Calculated properties

| Crystal | Space group | System | Method | Remark | Result | measured |
|---|---|---|---|---|---|---|
| ZnSrSe₂ | P3m1, no. 156 | at 0.5 gigapascals | GLLB-SC | - | electron effective mass 0.17 electron masses | - |
| tungsten diarsenide | C2/m, no. 12 | at the lattice parameters of NbAs₂ | GGA-PBE | - | density of states within about 0.2 eV of the Fermi level 0.475 states/eV per atom | - |
| Al₂InN₃ | Cm, no. 8 | biaxially strained by -2.4% in the (010) plane | PBE0@PBE | - | calculated band gap 3.77 eV | - |
| AlPtTa₃Nb₃ | R3, no. 146 | biaxially strained by +0.75% in the (0001) plane | r²SCAN | - | density of states within about 0.2 eV of the Fermi level 1.214 states/eV per atom; energy relative to the unstrained cell 1.699 meV/atom; mean in-plane stress, positive in tension 2.241 GPa | - |
| NiPt₂CoFe₄ | Cm, no. 8 | - | optB88-vdW | - | density of states within about 0.2 eV of the Fermi level 0.882 states/eV per atom; spin polarisation near the Fermi level -34.48 %; largest spin moment on one atom 2.708 μB | - |
| B20 cobalt monosilicide | - | - | r2SCAN+SOC | - | calculated band gap 0.00 eV | - |
| WMoTe₃S | - | 2D slab | WC | - | electron affinity 3.90 eV | - |
| NiPtGe₂ | Pmc2₁, no. 26 | biaxially strained by -0.8% in the (001) plane | GGA-PBE | - | lattice constant a 3.577 Å; lattice constant b 6.019 Å; lattice constant c 5.634 Å; density 10.93 g/cm³; mean distance to the nearest neighbour 2.421 Å; shortest distance from Ge to its first shell of neighbours 2.403 Å | - |
| SnSeTe | - | 2D slab | GGA-PBE | doubtful | work function 5.33 eV | - |
| W3MoSi8 | P2/m | - | GGA-PBEsol | - | formation energy -0.48 eV per atom | - |
| MoTiN | Imma, no. 74 | - | GGA-PBE | - | energy relative to the I-4m2 order -11.56 meV/atom | - |
| Al4Se3S | P3m1 | - | PET-OMat-S+D3(BJ) (machine-learned potential) | - | formation energy -0.71 eV per atom | - |
| AlLi₂Ti | Fm3̄m, no. 225 | - | BLYP | - | calculated band gap 0.00 eV | - |
| YInN2 | R-3m | - | GW (G0W0@PBEsol) | - | calculated smallest direct gap 2.645 eV | - |
| GaInSc₂O₆ | R3, no. 146 | - | GGA-PBEsol | - | electron effective mass 0.46 electron masses | - |
| TiSi₅N₈ | R3̄m, no. 166 | - | GFN1-xTB (tight binding) | without LO-TO splitting | highest zone-center phonon 776 cm⁻¹ | - |
| Ta2SiGe | Pmm2 | +0.5% uniaxial strain along [010] | GGA-PBEsol | - | longest distance from Ta to its first shell of neighbours 3.167 Å; mean transverse strain -0.214 % | - |
| Hg₃Cd₅S₇Se | R3m, no. 160 | - | GGA-PBE | - | volume 26.9 Å³ per atom | - |
| gallium(II) sulfide | - | 2D slab, ΔL/L0 = +6% along the in-plane direction orthogonal to a shortest lattice vector, other dimensions clamped | GGA-PBE | - | mean distance to the nearest neighbour 2.389 Å; height between the outermost atoms 4.564 Å; shortest distance from S to its first shell of neighbours 2.389 Å; longest distance from S to its first shell of neighbours 2.434 Å | - |
| SnGe2SiO8 | Cmmm | - | MACE-MPA-0 (machine-learned potential) | - | volume 9.9 Å³ per atom | - |
| Zn₃CdS₂Se₂ | P3m1, no. 156 | - | SevenNet-l3i5 (machine-learned potential) | - | shear modulus (Hill average) 20.09 GPa; Young's modulus (Hill average) 54.01 GPa; elastic constant C11 82.61 GPa; elastic constant C12 45.16 GPa; elastic constant C13 39.07 GPa; elastic constant C33 110.5 GPa | - |
| MnFeCo3Ni3 | P-4m2 | - | GGA-PBEsol | - | magnetic moment 1.39 μB per atom | - |
| NbTaN₂ | P6̄, no. 174 | - | PET-MAD-S 1.6 (machine-learned potential) | - | volume 11.5 Å³ per atom | - |
| orthorhombic magnesium silicon nitride | - | biaxially strained by -3% in the (100) plane | HSE06@PBE | - | calculated band gap 5.78 eV | unstrained MgSiN2 (Pna21): band gap = 5.6 eV (X-ray emission and absorption) |